{"formula": "Cd3SeTe2", "sg": "Imm2", "case": "+1.2% shear strain between [010] and [100]", "xc": "DFT (LDA)", "hole mass (harmonic mean over directions) [m_e]": 0.129, "energy relative to the unstrained cell [meV/atom]": 0.119, "shear stress [GPa]": 0.102}